Computed values

Within r²SCAN+rVV10, perovskite (SrTiO$_3$)_8 containing 1 Ti-site Ga and 1 O-site F (cell relaxed to zero stress, most favorable configuration found, in space group Pm) (remark: not checked against measurements; its symmetry isn't settled) is found to have a calculated band gap of 2.27 eV.
Within rev-vdW-DF2, a 5-layer stack of BN in Ab Ba Cb Ba Ab stacking (site letters run upward through the stack, cations lowercase and anions uppercase) (remark: not checked against measurements) is found to have a calculated band gap of 4.18 eV.
Within hybrid DFT (HSE06), monoclinic (P21/c) HfO2 with La on 12.5% of the cation sites and compensating vacancies on 3.12% of the O sites, with the dopants clustered on neighbouring sites (stress-free, Hf28La4O62 cell) (remark: not checked against measurements; the monoclinic phase is strongly distorted) is found to have a calculated band gap (counting any defect levels) of 5.46 eV.
Within RPBE//rev-vdW-DF2, molybdenum tetrachloride in P-31m (remark: has imaginary modes; open d shells are described poorly without a U; on a k-mesh that can miss the band edges) is found to have a calculated band gap of 0.22 eV.